First-principles data

[RPBE ΔSCF on r2SCAN+rVV10 geometries] clean TiN(100), surface Ti atom (bonded to 5 N, and to F of the adsorbate; 0.1 Å above the adsorbate-free surface's top heavy atom; one of 3 alike) beside reacted NF3 (split into N (on N and Ti) and 3 × F (on Ti)), coverage 0.86 per nm² (remark: its lab check passed, but had no case like this; its calibration, in a metal, may not carry over; other products may be lower): core-level Ti 2p3/2 binding energy (from the Fermi level, calibrated to one measured line) = 455.61 eV
[RPBE ΔSCF on r2SCAN+rVV10 geometries] clean (001) face of TiSi2 in the C54 structure, surface Ti atom (bonded to 8 Si, and to Cl of the adsorbate; 0.1 Å above the adsorbate-free surface's top heavy atom; one of 2 alike) beside reacted SiH2Cl2 (split into SiH2 (on Si and Ti) and 2 × Cl (on Ti)), coverage 0.64 per nm² (remark: its lab check passed, but had no case like this; the thin slab distorts; the surface is metastable, as it has a lower form; its calibration, in a metal, may not carry over; other products may be lower): core-level Ti 2p3/2 binding energy (from the Fermi level, calibrated to one measured line) = 454.21 eV